freestanding ZrO2 membrane with (100) faces and 6 cation layers, derived from the polar oIII polymorph (Pca2_1), polar axis c, 1×2 cell, bare, doped with 2 Sc for Zr and 1 O vacancy per 51 Å² cell, dopants in the second cation layer
functional: LDA on r2SCAN+rVV10 geometries
remark: not checked against measurements; includes a move of the O vacancy to the surface
solution energy (taking up bixbyite Sc2O3 and giving off monoclinic ZrO2): 0.268 eV per Sc
change on doping in the vacuum-level step (face near the dopants minus far face): 0.08 eV

unsupported 7-cation-layer slab model of the (0001) surface of α-Al2O3 (corundum, R-3c), indexed on a 4.8 × 4.8 × 13.0 Å cell, 2×2 cell, bare, doped with 1 Sc for Al per 78 Å² cell, dopants in the outermost cation layer
functional: r2SCAN on r2SCAN+rVV10 geometries
remark: not checked against measurements
solution energy (taking up bixbyite Sc2O3 and giving off corundum): 0.465 eV per Sc
change on doping in the vacuum-level step (face near the dopants minus far face): -0.93 eV

a free-standing (-111) film of 6 cation layers cut from monoclinic (P21/c) Hf0.5Zr0.5O2, Hf and Zr in alternate planes, bare, doped with 2 Sc for Hf and 1 O vacancy per 44 Å² cell, dopants in the second cation layer
functional: PBEsol on r2SCAN+rVV10 geometries
remark: not checked against measurements; includes a move of the O vacancy to the surface
solution energy (taking up bixbyite Sc2O3 and giving off monoclinic HfO2): 0.413 eV per Sc
change on doping in the vacuum-level step (face near the dopants minus far face): -0.61 eV